DFT results

At the r²SCAN+rVV10 level, the (11-20) ε-TaN surface (space group No. 189) shows a surface energy σ of 3.25 J m⁻².
At the DFT (r2SCAN) level, a dilute Cu impurity in tetragonal MnCo8 intermetallic (space group No. 139) shows a solution energy of Cu of 0.14 eV, an E_sol(Cu) at the solubility limit of 0.14 eV, a change in supercell volume due to one Cu atom of -2.6 Å^3 and an enthalpy of solution at saturation relative to that from the pure element of 0.00 eV.
At the DFT (r2SCAN) level, the (10-11) surface of PrMg2Ni9 (space group R-3m) shows a surface energy σ of 1.82 J m⁻².
At the r²SCAN+rVV10 level, orthorhombic calcium indium phosphide Ca3InP3 (space group No. 62) shows a magnetization M of 0.00 μB per atom.
According to r²SCAN+U, orthorhombic strontium lead titanium oxide SrPbTi2O6 (space group No. 38) (remark: the crystal is unstable) has an energy cost of O2 loss of 5.45 eV per molecule.
At the DFT (r2SCAN) level, monoclinic calcium nickel tungsten oxide Ca2NiWO6 (space group No. 14) shows a magnetization M of 0.00 μB per atom.
According to DFT (r2SCAN), monoclinic Zr4C2O (space group No. 12) has a shear modulus μ of 108 GPa and an elastic modulus of 268 GPa.
At the DFT (PBEsol) level, trigonal TaCo3Ga2 intermetallic (space group No. 164) shows a B_0 of 214 GPa.